Al2Nb2Hf (P4/mbm), Hg atom occupying an Al lattice site, 1/12 substitution / HSE06 / substitution energy 1.9 eV
Sn2NbHfS8 (P3m1), Te atom occupying a S lattice site (site 7 of 8), 1/24 substitution / r2SCAN (remark: doubtful: it includes the strain energy of another functional's geometry) / substitution energy 1.0 eV
In2Pd4YCa (P-6m2), Ba atom occupying a Ca lattice site, 1/4 substitution / SOGGA (remark: doubtful: it includes the strain energy of another functional's geometry) / substitution energy 0.7 eV
Sr2Rh3Sn (R-3m), Ba substituting for Sr, 1 in 8 / rev-vdW-DF2 (remark: doubtful: it includes the strain energy of another functional's geometry) / substitution energy 0.4 eV
Fe2MnGe3 (Cmmm), Al atom occupying a Ge lattice site (site 2 of 2), 1/18 substitution / PBEsol / substitution energy -0.2 eV
SbAsS3 (Pnma), Hg atom occupying a Sb lattice site, 1/8 substitution / HSE06+D3(BJ) (remark: doubtful: it includes the strain energy of another functional's geometry) / substitution energy 1.2 eV
Sn2ZrHfSe8 (P3m1), P atom occupying a Se lattice site (site 7 of 8), 1/32 substitution / PET-OMat-S (machine-learned potential) (remark: doubtful: it includes the strain energy of another functional's geometry) / substitution energy 2.0 eV
In2Pt8P (Cmmm), Sn atom occupying an In lattice site, 1/6 substitution / SevenNet-l3i5 (machine-learned potential) / substitution energy 0.1 eV
palmierite-type V2Sr3O8, Ce atom occupying a Sr lattice site (6-fold site), 1/6 substitution / vdW-DF2 (remark: doubtful: it includes the strain energy of another functional's geometry) / substitution energy 0.3 eV
hexagonal Sb2Te (P-3m1), Be atom occupying a Sb lattice site (site 1 of 3), 1/24 substitution / HSE06+D3(BJ) / substitution energy 1.2 eV
YIrZn (P31m), Cd substituting for Zn, 1 in 9 / HSE06 (remark: doubtful: it includes the strain energy of another functional's geometry) / substitution energy 0.4 eV
AlScN2 (Pm), Ge atom occupying an Al lattice site (site 3 of 4), 1/8 substitution / r2SCAN / substitution energy 4.1 eV